Computed values

- α-cristobalite SiO$_2$ (101) with silanol number α$_{OH}$ = 4.9 nm⁻² (single silanols), O atom (in Cl3HfOZn; bonded to Zn and Hf) of the adsorbed product of the step Zn-O-H* + HfCl4 → Zn-O-HfCl3* + HCl (earlier: ZnMe2 binds at O-H and loses Me as CH4, then H2O replaces the grafted group's Me with OH, releasing CH4), at a coverage of 0.61/nm²: r²SCAN ΔSCF on r²SCAN+rVV10 geometries (remark: its lab check passed, but had no case like this; the product may have lower forms) binding energy E$_b$ of the oxygen 1s level with respect to the vacuum level of the surface without adsorbates (calibrated to one measured line) 536.48 eV, binding energy offset of the oxygen 1s photoemission peak from the substrate's own peak -1.50 eV, initial-state term of ΔE$_B$(O 1s) relative to the substrate line -0.41 eV, relaxation contribution to the O 1s chemical shift with respect to the substrate peak -1.09 eV
- indium gallium zinc oxide (#10), P on the O site ($\mathrm{P_{O}}$), Ga/Zn row ordering, 0 charge state, spin-1/2, at the oxygen site with 2 Ga and 2 Zn neighbors at 2.03 Å on average, near-Cs symmetry: HSE (remark: this charge is never the stable one) net unpaired spin on all gallium atoms combined 0.01 electrons, net unpaired spin on all indium atoms combined 0.00 electrons, net unpaired spin on all oxygen atoms combined 0.31 electrons, net unpaired spin on all phosphorus atoms combined 0.58 electrons, net unpaired spin on all zinc atoms combined 0.10 electrons
- the gas-phase reaction SiH2(CH3)2 → SiHCH3 + CH4: optB88-vdW//PBE0-D3(BJ) (remark: not checked against measurements) ΔH_298K of reaction 214.3 kJ/mol
- gas-phase dissociation MoO2Cl(NMe2)⁺ → MoOCl(NMe2) + O⁺: ωB97M-V//ωB97X-D3(BJ) (remark: not checked against measurements; a ground state's spin is unsure) reaction energy for dissociation at 0 K 10.99 eV
- SiHF$_3$/NiSi(010) (Ni/Si-terminated, axis convention b < a < c): rev-vdW-DF2 (remark: this method missed its lab check; some starts fell apart, so it may be short-lived) adsorption energy, with more negative values meaning stronger binding -0.41 eV, ΔE$_{form}$ with HF, SiH$_4$ and H$_2$ gases as the energy reference -4.32 eV
- TaN(001)/a-HfO$_2$/TaN(001) stack with 4.8 extra O atoms per nm², model's 23 N atoms bonded to five Ta in the electrode in a stack: PBEsol on r²SCAN geometries (remark: atoms' shifts narrowly missed their lab check; one small model of the interface; the stack has a lower, rebuilt form) mean initial-state N 1s BE shift vs. the mean BE inside the electrode -0.63 eV, lowest N 1s binding energy shift without final-state screening, with zero at the mean line in the electrode interior -1.02 eV, max. initial-state N 1s BE shift vs. the mean BE inside the electrode -0.06 eV
- V_O near an interface of Hf$_{0.5}$Zr$_{0.5}$O$_2$/SiO$_2$/Si(001), 0.1 Å into the amorphous Hf0.5Zr0.5O2 from interface 2, the first interface of SiO2 with Hf0.5Zr0.5O2, total charge 0, reaction: the O vacancy + H2 → 2 H on its cations: r²SCAN+rVV10 + transition-state theory with a kT/h prefactor (remark: one path at one site in one model; not checked against measurements) zero-point-corrected log10 of the reverse reaction rate in s⁻¹ at 125 °C -9.0, zero-point-corrected log10 of the reverse reaction rate in s⁻¹ at 400 °C 0.2
- nitrogen incorporated in place of oxygen in an amorphous oxide of In, Ga and Zn in the atomic ratio 10:1:1, O site originally coordinated by two Ga (1.84, 1.86 Å) and one Zn (1.94 Å), Fermi level at the CBM, referenced to ½N$_2$ and ½O$_2$: HSE06 (relaxed in HSE06) (remark: a learned potential made the glass; not checked against measurements, and a related check on crystals missed; one site in one model; includes a lasting rearrangement of the glass; the glass itself moved as HSE06 relaxed it) E$_{form}$, charge state 0 4.25 eV, E$_{form}$, charge state -1 4.21 eV
- bulk crystalline HfF$_4$ (C2/c), etch reaction HfF4(s) + Hhfac(g) → HfF3(hfac)(g) + HF(g): HSE06-D3(BJ)//r²SCAN+rVV10 (remark: only r2SCAN+rVV10 has a lab check's verdict) ΔE$_{rxn}$ per atom removed (overall reaction) 2.27 eV
- polar orthorhombic (Pca21) ZrO$_2$ with Y on 6.25% of the cation sites and Ta on 6.25% of the cation sites, coherent with the (001) plane of the polar phase at -2% biaxial strain, in its own most stable orientation, one SQS supercell (Zr$_{28}$Y$_2$Ta$_2$O$_{64}$): r²SCAN+rVV10 effective CN of O 3.3, mean interatomic distance from O to its bonded neighbors 2.139 Å
- the gas-phase reaction Nb(OtBu)5 → Nb(OH)(OtBu)4 + Me2C=CH2: ωB97M-V absolute value of the TS imaginary frequency 363 1/cm, C···H separation in the TS structure for the bond undergoing scission 1.156 Å, O···C separation in the TS structure for the bond undergoing scission 2.718 Å, d$_{TS}$(O-H), forming bond 1.724 Å
- monoclinic zirconium(IV) oxide (#14), interstitial F atom ($\mathrm{F_{i}}$), M$_{tot}$ = 1 μ_B at q = 0, M$_{tot}$ = 0 μ_B at q = -1, metastable state at q = -1: DD-r²SCAN (remark: the host also self-traps holes; such values missed their lab check) E$_{em}$ for hole capture at q = -1 (vertical, if radiative) 0.54 eV, E$_{abs}$ for hole photoemission to the valence band from q = 0 (vertical) 3.99 eV
- gaseous VCp, name: (cyclopentadienyl)vanadium: ωB97M-V//ωB97X-D3(BJ) change in cation energy upon geometry optimization from the neutral structure -0.07 eV
- 2H-tungsten(IV) selenide, interstitial H atom paired with a vacancy on the Se sublattice ($\mathrm{H_{i}}$–$\mathrm{V_{Se}}$), 2H polytype, at the measured lattice, charge +1, atom: W with 1 H at 2.05 Å and 5 Se at 2.51 to 2.53 Å, 2.0 Å from the defect: r²SCAN QTAIM atomic charge of W in the ground state 1.05 e, change in W Bader charge relative to the perfect crystal -0.03 e
- Ti at the coincidence interface of Cu(111) with Ru(0001), one solute atom per 0.72 nm², matched at 13:12 surface cells, rotated by 16.1°, Ru strained by -2.7% and -2.7%: RPBE (remark: the same calculation in r2SCAN missed its lab check; an idealized interface, with no sites tried inside the Ru; the conductor would break within itself first) Δ(2γ_int) per solute atom in the Rice-Wang model, solute on the Cu fracture surface (negative = embrittling) 0.77 eV
- process RhI$_4$(g) + e⁻ → RhI$_3$⁺(g, rearranged) + I(g) + 2e⁻: PBE0-D3(BJ)//ωB97X-D3(BJ) (remark: not checked against measurements; a ground state's spin is unsure) thermochemical onset at 0 K 10.17 eV